First-principles data

amorphous Ga-Zn mixed oxide with a molar Ga-to-Zn ratio of 2:1, Zn atom (bonded to 4 O; 3.38 Å from the defect) at an O vacancy with two H 3.4 and 5.8 Å away (charge +2; as one H on metal and a hydroxyl; the missing O was bonded to 2 Ga and 1 Zn; the metals nearest to the vacant site are Ga at 1.7 Å, Ga at 2.0 Å, Zn at 2.2 Å, Ga at 3.3 Å and Zn at 3.4 Å)
functional: HSE06 on r2SCAN geometries
remark: such values missed their lab check; a learned potential made the glass; includes a lasting rearrangement of the glass
QCC C_Q for Zn-67: 15.2 MHz

amorphous indium gallium zinc oxide with an atomic ratio of In:Ga:Zn = 1:1:4, Zn atom (bonded to 4 O; to 5 O without the defect; 2.85 Å from the defect) at interstitial H (charge -1; as a hydroxyl; nearest metals Zn at 2.5 Å, In at 2.6 Å, Zn at 2.9 Å, In at 2.9 Å and Zn at 3.4 Å)
functional: LAK on r2SCAN geometries
remark: such values missed their lab check; a learned potential made the glass; metals trap two of the electrons, and in HSE06 such forms are almost never as stable as charge +1; includes a lasting rearrangement of the glass
QCC C_Q for Zn-67: -33.3 MHz

amorphous Ga-Zn mixed oxide with a molar Ga-to-Zn ratio of 1:2, Zn atom (bonded to 5 O; to 4 O without the defect; 2.42 Å from the defect) at interstitial H (charge -1; as a hydroxyl; nearest metals Zn at 2.2 Å, Zn at 2.4 Å, Zn at 2.4 Å, Zn at 2.5 Å and Zn at 2.6 Å)
functional: DFT (r2SCAN)
remark: such values missed their lab check; a learned potential made the glass; metals trap two of the electrons, and in HSE06 such forms are almost never as stable as charge +1; includes a lasting rearrangement of the glass
QCC C_Q for Zn-67: 16.3 MHz
ηQ: 0.63

amorphous In-Zn mixed oxide with a molar In-to-Zn ratio of 5:1, Zn atom (bonded to 4 O; 2.46 Å from the defect) at interstitial H (charge +1; as a hydroxyl; nearest metals Zn at 2.5 Å, Zn at 2.5 Å, In at 2.7 Å, In at 2.7 Å and In at 2.8 Å)
functional: LAK on r2SCAN geometries
remark: such values missed their lab check; a learned potential made the glass
QCC C_Q for Zn-67: 24.2 MHz